Calculated properties

a slab model of the monoclinic Hf₀.₅Zr₀.₅O₂ (100) surface (P21/c, free-standing, 6 cation layers) (hafnium planes alternating with zirconium planes, each surface having 1 oxygen atom(s) per 27 Å² cell replaced with 2 chlorine atoms apiece) was studied in r2SCAN+rVV10 (remark: not checked against measurements; the k-mesh can miss a band edge), where its E_vac − E_VBM averaged over both surfaces equals 8.01 eV, its electron affinity referenced to the mean vacuum level of the two surfaces equals 4.68 eV and its calculated band gap (counting any surface states) equals 3.33 eV.
Within r2SCAN+rVV10, a slab model of the monoclinic HfO₂ (1̄11) surface (P21/c, free-standing, 5 cation layers) (with 3 adsorbed H₂O per face in a 44 Å² surface unit cell) (remark: not checked against measurements; sensitive to the arrangement of H; the k-mesh can miss a band edge) is found to have an E_vac − E_VBM averaged over both surfaces of 6.10 eV, an electron affinity referenced to the mean vacuum level of the two surfaces of 1.44 eV and a calculated band gap (counting any surface states) of 4.66 eV.
Within one-shot HSE06 on r2SCAN+rVV10 orbitals and geometries, a free-standing ZrO₂ slab (parent phase: antipolar orthorhombic Pbca, orientation: (201), cation layers: 5) (bare slab, Miller indices for a 10.1 × 5.3 × 5.1 Å cell) (remark: not checked against measurements; it may have no barrier to the lower form; only metastable; the k-mesh can miss a band edge) is found to have an IP (surface with the higher vacuum level) of 6.99 eV, an ionization energy of the surface with the lower vacuum level of 6.71 eV, a depth of the conduction band minimum below the higher of the two surface vacuum levels of 2.15 eV, an electron affinity of the surface with the lower vacuum level of 1.87 eV and a calculated band gap (counting any surface states) of 4.84 eV.